Calculated properties

Ge as a dilute alloying solute in hcp Hf [P63/mmc, #194] was studied in r2SCAN meta-GGA, where its solution energy of Ge on the Hf site equals -0.64 eV, its Hf-site substitutional solution enthalpy of Ge at solute saturation equals 1.51 eV and its volume change per Ge atom substituting for Hf equals -9.7 Å³.